| Crystal | Symmetry | System | Functional | Remark | Result |
|---|---|---|---|---|---|
| Rb3TaSe4 | Pnma | - | DD-r2SCANH with spin-orbit coupling | - | excess of the least direct gap over the band gap by DD-r2SCANH 0.00 eV |
| UHfZr2N4 | R3m, rhombohedral | neutral N-site vacancy (V_{N}), in the nitrogen-rich limit | DFT (r2SCAN) | - | formation energy 3.62 eV |
| Mn2Ga3 | P4/m | - | DFT (r2SCAN) | - | elongation of the equilibrium shape 1.03; flatness of the equilibrium shape 1; mean surface energy of the equilibrium shape 0.913 J/m²; formation energy of a 5 nm particle -0.064 eV per atom; sphericity of the equilibrium shape 0.88 |
| Mg2Sn2AsP3 | C2, monoclinic | - | a search for surface states (r2SCAN+rVV10) | may differ on a face or cut of like energy | calculated reach of empty surface states into the gap 0.41 eV; calculated reach of filled surface states into the gap 0.00 eV; calculated part of the gap that surface states fill 0.41 eV |
| MgInGaO4 | R3m | - | evGW0 | - | calculated band gap 4.55 eV |
| Ba3Ga4O9 | P-1 | - | the study of doping limits (r2SCAN, against HSE06's band edges) | - | n-type doping limit below the conduction-band bottom 0.04 eV; p-type doping limit above the valence-band top 1.10 eV |
| AgVN2 | I-42d, tetragonal | (101) surface | DFT (r2SCAN) | - | surface energy 1.58 J/m2 |
| Sr23SnNb4O32 | Cm, monoclinic | - | DFT (r2SCAN) | - | volume 17.4 Å³/atom |
| Mg36Ir17Au | P4/mmm, tetragonal | - | DFT (r2SCAN) | - | net magnetic moment 0.00 μB/atom |
| SiSe2 | P2_1/c, monoclinic | Pb replacing Se (Pb_{Se}) | r2SCAN+rVV10, against HSE06's band edges | - | defect's donor level, below the conduction-band bottom 2.29 eV; defect's acceptor level, above the valence-band top 2.56 eV; defect's deepest level, from the nearer band edge 0.95 eV; peak of the defect's emission 1.57 eV; defect's classical barrier to capture 1.29 eV |
| Ce2InO2 | I4/mmm, tetragonal | - | hybrid DFT (HSE06) | the magnetic order is undecided | net magnetic moment 0.00 μB/atom |
| Hf5Ge2Si2 | Cmce | - | DFT (r2SCAN) | - | volume 18.5 Å³/atom |
| TbTi4N6 | Cmcm, orthorhombic | - | DFT (PBEsol) | - | shear modulus 159 GPa; Young's modulus 391 GPa |
| La3MnN5 | I4/mcm, tetragonal | - | r2SCAN+rVV10 | - | largest atomic moment 0.83 μB; magnetisation 0.09 T; size of the spin polarisation at Fermi level 100 %; lead of parallel spins over the best other order 25 meV per magnetic atom |
| Sc3PbO | Pm-3m, cubic | - | r2SCAN+rVV10 | - | net magnetic moment 0.00 μB/atom |
| Ta8Mo | I4/mmm, tetragonal | - | DFT (r2SCAN) | - | bulk modulus 210 GPa |